DFT results

TaPdGe in P4/nmm by DFT (PBE) -> density of states within about 0.2 eV of the Fermi level 0.669 states/eV per atom
MoP in Fm-3m, cubic by vdW-DF-cx -> density of states within about 0.2 eV of the Fermi level 1.231 states/eV per atom, energy relative to the WC type structure 689.5 meV/atom